Simulation summary

## α-quartz SiO2 (No. 154), Mg–C defect pair (Mg_Si–C_Si), charge -1, spin 1/2, about C1 symmetry, nucleus: Mg with 4 O at 1.87 to 2.00 Å, part of the defect, 3.67 Å from the atom with the most spin
r²SCAN on HSE06 geometries results
CQ(²⁵Mg): 12.6 MHz
spin-up minus spin-down electron count in the atom's Voronoi cell: 0.000 electrons

## MgO, interstitial O (O_i), charge -1, spin 1/2, about D3d symmetry, nucleus: Mg with 6 O at 1.85 to 2.25 Å, 1.85 Å from the atom with the most spin, mean of 6 alike
PBEsol on HSE06 geometries results
remark: this charge is never the stable one
CQ(²⁵Mg): -17.8 MHz
spin-up minus spin-down electron count in the atom's Voronoi cell: -0.001 electrons